Simulation summary

formula & symmetry & system & functional & remark & result \\
\hline
NaBeB$_{3}$O$_{6}$ & Pna2$_{1}$ & conduction electrons & r2SCAN + spin-orbit coupling & - & Seebeck coefficient at 300 K (doping 1e+18 per cm³) -429 μV/K; Seebeck coefficient at 300 K (doping 1e+19 per cm³) -236 μV/K; Seebeck coefficient at 300 K (doping 1e+20 per cm³) -82 μV/K \\
orthorhombic Ag$_{2}$SO$_{4}$ & Fddd & conduction electrons & HSE06 + spin-orbit coupling & - & Seebeck coefficient at 300 K (doping 1e+18 per cm³) -399 μV/K; Seebeck coefficient at 300 K (doping 1e+19 per cm³) -209 μV/K; Seebeck coefficient at 300 K (doping 1e+20 per cm³) -66 μV/K \\
chalcopyrite MgSiAs$_{2}$ & - & p-type transport & r2SCAN + spin-orbit coupling & - & Seebeck coefficient at 300 K (doping 1e+18 per cm³) 381 μV/K; Seebeck coefficient at 300 K (doping 1e+19 per cm³) 206 μV/K; Seebeck coefficient at 300 K (doping 1e+20 per cm³) 118 μV/K; Seebeck coefficient at 300 K (doping 1e+21 per cm³) 68 μV/K \\
TiFeCoAl & F-43m & electrons & r2SCAN + spin-orbit coupling & The undoped crystal's own electrons and holes change the coefficient by 10 μV/K or more up to 10¹⁹ per cm³ at 600 K and up to 10²⁰ at 900 K, and the second set's often at heavier doping and lower temperature too. Those values, of which some even have their sign reversed, hang on the gap, and on giving electrons and holes the same relaxation time. HSE06 gives these bands a gap of 1.43 eV & Seebeck coefficient at 300 K (doping 1e+18 per cm³) -698 μV/K; Seebeck coefficient at 300 K (doping 1e+19 per cm³) -502 μV/K; Seebeck coefficient at 300 K (doping 1e+20 per cm³) -305 μV/K; Seebeck coefficient at 300 K (doping 1e+21 per cm³) -120 μV/K \\
YBiSe$_{3}$ & P2$_{1}$/m & p-type transport & r2SCAN + spin-orbit coupling & The undoped crystal's own electrons and holes change the coefficient by 10 μV/K or more up to 10¹⁸ per cm³ at 900 K, and the second set's often at heavier doping and lower temperature too. Those values hang on the gap, and on giving electrons and holes the same relaxation time. r2SCAN usually makes a gap too narrow. HSE06 gives these bands a gap of 1.04 eV & Seebeck coefficient at 300 K (doping 1e+18 per cm³) 484 μV/K; Seebeck coefficient at 300 K (doping 1e+19 per cm³) 287 μV/K; Seebeck coefficient at 300 K (doping 1e+20 per cm³) 106 μV/K; Seebeck coefficient at 300 K (doping 1e+21 per cm³) 43 μV/K \\
cubic ZnS & - & p-type transport & HSE06 + spin-orbit coupling & - & Seebeck coefficient at 300 K (doping 1e+18 per cm³) 568 μV/K; Seebeck coefficient at 300 K (doping 1e+19 per cm³) 372 μV/K; Seebeck coefficient at 300 K (doping 1e+20 per cm³) 194 μV/K; Seebeck coefficient at 300 K (doping 1e+21 per cm³) 64 μV/K \\
Mg$_{2}$Al$_{2}$S$_{5}$ & P$\bar{3}$m1 & p-type transport & r2SCAN + spin-orbit coupling & - & Seebeck coefficient at 300 K (doping 1e+18 per cm³) 614 μV/K; Seebeck coefficient at 300 K (doping 1e+19 per cm³) 418 μV/K; Seebeck coefficient at 300 K (doping 1e+20 per cm³) 236 μV/K; Seebeck coefficient at 300 K (doping 1e+21 per cm³) 58 μV/K \\
2-MnP$_{4}$ & P$\bar{1}$ & conduction electrons & r2SCAN + spin-orbit coupling & The undoped crystal's own electrons and holes change the coefficient by 10 μV/K or more up to 10¹⁸ per cm³ at 600 K and up to 10¹⁹ at 900 K, and the second set's often at heavier doping and lower temperature too. Those values hang on the gap, and on giving electrons and holes the same relaxation time. r2SCAN usually makes a gap too narrow. HSE06 gives these bands a gap of 1.52 eV & Seebeck coefficient at 300 K (doping 1e+18 per cm³) -574 μV/K; Seebeck coefficient at 300 K (doping 1e+19 per cm³) -378 μV/K; Seebeck coefficient at 300 K (doping 1e+20 per cm³) -206 μV/K; Seebeck coefficient at 300 K (doping 1e+21 per cm³) -101 μV/K \\